{"formula": "galena (PbS)", "sg": "Fm-3m", "case": "started as R3m", "xc": "LDA", "formation energy [eV per atom]": -0.62, "measured": "formation enthalpy -100.4 kJ/mol, or -0.5203 eV/atom (298 K)"}
{"formula": "Sr2BiTaO6", "sg": "Pmm2", "xc": "PBE", "remark": "doubtful: it includes the strain energy of another functional's geometry", "formation energy [eV per atom]": -2.44}
{"formula": "LuZrTaV", "sg": "Pmm2", "xc": "PBEsol", "formation energy [eV per atom]": 0.38}
{"formula": "CuPt", "sg": "P4/mmm", "xc": "PET-MAD-S 1.6 (machine-learned potential)", "formation energy [eV per atom]": -0.17}
{"formula": "K4GaTaCl12", "sg": "R-3m", "xc": "PBE", "formation energy [eV per atom]": -1.77}
{"formula": "InGaS2", "sg": "P-3m1", "xc": "PBE+D3(BJ)", "formation energy [eV per atom]": -0.62}
{"formula": "AlB2-type ZrB2", "sg": "P6/mmm", "xc": "optB88-vdW", "remark": "doubtful: it includes the strain energy of another functional's geometry", "formation energy [eV per atom]": -1.08, "measured": "formation enthalpy -76 kcal/mol, or -1.1 eV/atom"}
{"formula": "Sc2TlP3", "sg": "P-6m2", "xc": "PBEsol", "formation energy [eV per atom]": -0.71}
{"formula": "ZrNiGeSi", "sg": "Pmn2_1", "xc": "LAK", "remark": "doubtful: it includes the strain energy of another functional's geometry", "formation energy [eV per atom]": -0.38}
{"formula": "beta-Ge3N4", "sg": "P6_3/m", "xc": "PET-OMAD-S (machine-learned potential)", "formation energy [eV per atom]": -0.20, "measured": "Ge3N4 (phase not stated): formation enthalpy -65.3 kJ/mol (298 K)"}
{"formula": "LaYAu2Bi4", "sg": "P4mm", "xc": "revPBE", "remark": "doubtful: it includes the strain energy of another functional's geometry", "formation energy [eV per atom]": -0.52}
{"formula": "LiCuAl2", "sg": "P-3m1", "xc": "PET-MAD-S 1.6 (machine-learned potential)", "formation energy [eV per atom]": -0.01}